First-principles data

orthorhombic MoNi$_{3}$Cu$_{2}$Pd$_{2}$ in Pmm2, (1+1) SL; r2SCAN; density of states within about 0.4 eV of the Fermi level: 0.995 states/eV per atom
WIr2Ga in P4/mmm; BLYP; density of states within about 0.4 eV of the Fermi level: 0.398 states/eV per atom
rhombohedral tantalum(IV) selenide in R$\bar{3}$m; HSE06+D3(BJ); density of states within about 0.4 eV of the Fermi level: 0.381 states/eV per atom
La4GePTe2 in Cmmm; r2SCAN; density of states within about 0.4 eV of the Fermi level: 0.332 states/eV per atom
tetragonal Sr$_{2}$Zn$_{2}$In$_{4}$SnPb in P4mm, (1+1) SL; LDA (remark: doubtful: the k-mesh, or the interpolation on it, may be too coarse); density of states within about 0.4 eV of the Fermi level: 0.342 states/eV per atom
cubic MgCoNiIn in F$\bar{4}$3m; WC; density of states within about 0.4 eV of the Fermi level: 0.662 states/eV per atom; largest spin moment on one atom: 0.082 μB
hexagonal Cu$_{5}$Al in P$\bar{6}$2m; r2SCAN; density of states within about 0.4 eV of the Fermi level: 0.273 states/eV per atom
V3Mo3Si2 in R-3, 2 + 2 superlattice; r2SCAN; density of states within about 0.4 eV of the Fermi level: 0.470 states/eV per atom
MgCdTe2 in P4/mmm; SCAN; density of states within about 0.4 eV of the Fermi level: 0.291 states/eV per atom
monoclinic Hf$_{4}$Mo in C2/m; PBEsol; density of states within about 0.4 eV of the Fermi level: 1.013 states/eV per atom
orthorhombic ScCoBC in Pmm2, (3+3) SL; HISS; density of states within about 0.4 eV of the Fermi level: 0.270 states/eV per atom
CuRu4 in C2/m; PBEsol; density of states within about 0.4 eV of the Fermi level: 1.011 states/eV per atom
AuCuCoSn in Pmmm; PBEsol; density of states within about 0.4 eV of the Fermi level: 0.623 states/eV per atom; shear modulus (Hill average): 51.02 GPa; Young's modulus (Hill average): 138.6 GPa; highest zone-centre vibration of the computed cell: 213.9 cm⁻¹; Poisson's ratio (Hill average): 0.359; longitudinal speed of sound in a polycrystal: 4.304 km/s
tetragonal YbPdPtPb in P4/mmm, (1+1) SL; LDA; density of states within about 0.4 eV of the Fermi level: 3.290 states/eV per atom
hexagonal ScAlTe$_{2}$ in P$\bar{6}$m2, (2+2) SL; LDA; density of states within about 0.4 eV of the Fermi level: 0.488 states/eV per atom
TaNbPt in Fmmm; HSE06; density of states within about 0.4 eV of the Fermi level: 0.597 states/eV per atom